AgBiO2 (C2/m); MACE-MPA-0 (machine-learned potential); E_form: -0.92 eV atom⁻¹